orthorhombic caesium lead bromide in Pnma, uniaxial strain ∥ [100]: +2%, transverse dimensions constant | GGA-PBEsol (remark: doubtful: the result may have an error that comes from the set-up or the analysis) | CBM effective mass 0.61 m_e
cerium(III) oxychloride (CeOCl) in P4/nmm | GGA-PBE (remark: without LO-TO splitting) | ω_max(Γ) 402 cm⁻¹
Ga4Se3S in P3m1, -3.6% biaxial strain parallel to (0001) | PBE+D3(BJ) | lattice strain perpendicular to the (0001) planes 2.105 %
Pb2TiSnO6 in P4/mmm | r²SCAN | calculated minimum direct band gap 2.184 eV